Computed values

Q: What does GGA-PBEsol give for hexagonal MoRu (space group P-6m2, no. 187)?
A: The volume is 14 Å³ per atom.

Q: What does GGA-PBEsol give for orthorhombic Hf3ZrGa2 (space group Fmm2, no. 42)?
A: The volume is 19 Å³ per atom.

Q: What does r²SCAN give for trigonal Zr10AlGaSn6 (space group P-31m, no. 162)?
A: The calculated band gap is 0.0 eV.

Task: estimate the revPBE result for tetragonal CuAuSn (space group I4/mmm, no. 139).
Answer: density of states within about 0.2 eV of the Fermi level 0.294 states/eV per atom

In experiments on BP (F-43m), the electronic permittivity is 8.2 (zinc-blende) and the refractive index is 3.1 (at 589 nm).
Task: estimate the LDA result for zinc-blende BP (remark: doubtful).
Answer: mean electronic relative permittivity 9.192 and long-wavelength refractive index (mean over directions) 3.032

Task: estimate the GGA-PBE result for cubic MoCo2 (space group Fd-3m, no. 227).
Answer: density of states within about 0.4 eV of the Fermi level 1.569 states/eV per atom, spin polarisation near the Fermi level -20.17 % and largest spin moment on one atom 0.846 μB

Task: estimate the GGA-PBEsol result for monoclinic Cr3S4 (space group C2/m, no. 12) (remark: not the ground state).
Answer: calculated band gap 0.0 eV

Task: estimate the PBE0 result for a neutral chlorine vacancy (site 2 of 2) in orthorhombic Cs2PtCl3F3 (space group Fmm2, no. 42) (36-atom cell).
Answer: calculated widest gap near the Fermi level 3.805 eV, calculated gap between filled and empty levels 3.805 eV, net spin moment of the cell 1 μB and largest spin moment on one atom 0.617 μB

Task: estimate the r2SCAN+rVV10 result for a tetragonal Bi2O2Se(101) slab (space group I4/mmm, no. 139) (7.4 Å film).
Answer: calculated smallest direct gap 2.207 eV

Q: What does GGA-PBE give for a copper-for-nickel substitution (next to 4 Co, 4 Ni and 4 Sb) in tetragonal Co3Ni3Sb2 (space group P4mm, no. 99) (16.7% Cu) (remark: doubtful: the average over energy may be far from the value at the Fermi level itself, and can even change the other way)?
A: The spin polarisation near the Fermi level is -10.35 %.

Task: estimate the GGA-PBE result for a neutral Na vacancy (next to 1 Bi, 10 Na and 3 Tl) in Na6TlBi (space group R-3m) (32-atom cell, from the pure elements) (remark: doubtful: it includes the strain energy of another functional's geometry).
Answer: defect formation energy 0.4 eV

Q: What does GGA-PBEsol give for a two-dimensional (2D) nanosheet of Mo3SeS2Te3 (remark: doubtful)?
A: The ionization potential is 4.7 eV.

Q: What does GGA-PBE give for orthorhombic ZrHf2SiO8 (space group Pmmm, no. 47)?
A: The density is 7.079 g/cm³, the mean distance to the nearest neighbour is 1.988 Å, the lattice constant a is 3.132 Å, the lattice constant b is 6.667 Å, the lattice constant c is 6.788 Å and the mean distance from Hf to its 6 nearest neighbours is 2.098 Å.

Task: estimate the PBEsol+D3 result for a two-dimensional (2D) nanosheet of tetragonal GeS2 (space group P4_2/nmc, no. 137) (4 layers).
Answer: ionization potential 5.6 eV

Task: estimate the LDA result for a two-dimensional (2D) nanosheet of Pb2Ge6S3Se5.
Answer: ionization potential 4.7 eV

Q: What does GGA-PBEsol give for a neutral niobium vacancy in tetragonal VNbO4 (space group P-42_1m, no. 113) (24-atom cell)?
A: The density of states within about 0.4 eV of the Fermi level is 0.245 states/eV per atom, the spin polarisation near the Fermi level is 70.13 %, the net spin moment of the cell is 2.996 μB and the largest spin moment on one atom is 1.116 μB.

Q: What does r²SCAN give for a neutral sulfur vacancy in a sheet of ZrSSe (36-atom cell, from the pure elements)?
A: The defect formation energy is 3.3 eV.

Task: estimate the PET-OMat-S+D3(BJ) (machine-learned potential) result for a two-dimensional (2D) nanosheet of trigonal TiPBr (space group P3m1, no. 156) (3 layers).
Answer: cleavage energy 0.5 J/m²

Task: estimate the LDA result for a trigonal CaZn2Sb2(11-20) slab (space group P-3m1, no. 164) (8.8 Å film).
Answer: surface energy 0.7 J/m²

Q: What does MACE-MPA-0 (machine-learned potential) give for Na2LiGa3S3Se3 (space group P31m)?
A: The transverse speed of sound in a polycrystal is 1.963 km/s and the elastic Debye temperature is 241.4 K.

Task: estimate the PET-OMat-S (machine-learned potential) result for the (100) surface of TiNbO4 (space group Cmmm) (13.4 Å film).
Answer: surface energy 0.5 J/m²

Q: What does GGA-PBEsol give for rhombohedral SnPbZrTiO6 (space group R3m, no. 160)?
A: The density is 6.990 g/cm³, the mean distance to the nearest neighbour is 2.034 Å, the lattice constant a is 5.696 Å, the lattice constant c is 14.23 Å, the mean distance from Pb to its 3 nearest neighbours is 2.440 Å and the mean distance from Sn to its 3 nearest neighbours is 2.291 Å.

Q: What does revTPSS give for an AlN(10-10) slab (8.1 Å film) (remark: doubtful: it includes the strain energy of another functional's geometry)?
A: The surface energy is 2.3 J/m².

Task: estimate the GGA-PBEsol result for a tin-for-gallium substitution (site 2 of 2) in rhombohedral ScGa2AlO6 (space group R3, no. 146) (1 in 8).
Answer: lattice constant a 5.093 Å, lattice constant c 13.56 Å, mean distance from the doped site to its 6 nearest neighbours 2.176 Å and change in volume per atom 3.201 %

Task: estimate the GGA-PBEsol result for an orthorhombic SrCaSn(010) slab (space group Pnma, no. 62) (7.7 Å film).
Answer: mean distance to the nearest neighbour 3.159 Å, distance between the film's outermost nuclei 5.786 Å and shortest distance between two atoms 3.042 Å

Q: What does PET-OMat-S (machine-learned potential) give for tetragonal Sn5GeSi2 (space group I-42m, no. 121)?
A: The volume is 31 Å³ per atom.

Q: What does PET-MAD-S 1.6+D3(BJ) (machine-learned potential) give for a two-dimensional (2D) nanosheet of monoclinic In4Se3S (space group C2/m, no. 12) (1 layer)?
A: The cleavage energy is 0.3 J/m².

Q: What does PBE+D3(BJ) give for a gallium-for-aluminum substitution (site 3 of 4) in orthorhombic Cu3Al5 (space group Pmm2, no. 25) (10% Ga)?
A: The density of states within about 0.4 eV of the Fermi level is 0.329 states/eV per atom.

Task: estimate the r²SCAN result for Hf2Sn2Te3SSe4 (space group P1).
Answer: hole mass (harmonic mean over directions) 0.787 m_e and energy of mixing from HfSnS2Se2 and HfSnTe2Se2 in the C2 structure 4.064 meV/atom

Task: estimate the SevenNet-l3i5 (machine-learned potential) result for a chlorine-for-oxygen substitution (site 3 of 6) in monoclinic Pb3ZrTi2O9 (space group Cm, no. 8) (1 in 18) (remark: doubtful: it relaxed to a cell whose proportions differ from the given one's by over 8%).
Answer: substitution energy 2.1 eV

Task: estimate the r2SCAN+D3(BJ) result for an arsenic-for-sulfur substitution (next to 2 Pt and 1 Sn) in monoclinic SnPtS4 (space group C2/m, no. 12) (1 in 24).
Answer: lattice constant a 12.79 Å, lattice constant b 3.617 Å, lattice constant c 6.264 Å, mean distance from the doped site to its 3 nearest neighbours 2.541 Å and change in volume per atom -0.913 %

Task: estimate the GGA-PBEsol result for a (001) film of Fe4Ni (about 7 Å thick).
Answer: calculated band gap 0.0 eV